optPBE-vdW predicts that IrPt₈ (I4/mmm, #139) (remark: doubtful: it includes the strain energy of another functional's geometry) has a heat of formation of 0.1 eV per atom.
r2SCAN gives ordered Mg₀.₅Zn₀.₅O (Pmmn, #59) (remark: doubtful: it includes the strain energy of another functional's geometry) a heat of formation of -2.3 eV per atom.
Experiment gives Al2MgO4 (Fd-3m) a formation enthalpy of -2300.3 kJ/mol (spinel, 298 K). HSE06 predicts that normal spinel Al₂MgO₄ has a heat of formation of -3.1 eV per atom.
TM predicts that Cd₅HgTe₆ (C2, #5) (remark: doubtful: it includes the strain energy of another functional's geometry) has a heat of formation of -0.3 eV per atom.
r2SCAN+D3(BJ) gives a 2D form of Nb₂Se₆Ti (C2/m, #12) (thickness 1 layer) a heat of formation of -1.0 eV per atom.
SCAN+rVV10 gives ordered Ta₁.₅Nb₁.₅In (I4mm, #107) (remark: doubtful: it includes the strain energy of another functional's geometry) a heat of formation of -0.1 eV per atom.
WC predicts that F₆Rb₂Rh (P3̄m1, #164) (remark: doubtful: it includes the strain energy of another functional's geometry) has a heat of formation of -2.3 eV per atom.
PET-OMat-S (machine-learned potential) gives Al₁₀AuCuNi₄ (C2, #5) a heat of formation of -0.3 eV per atom.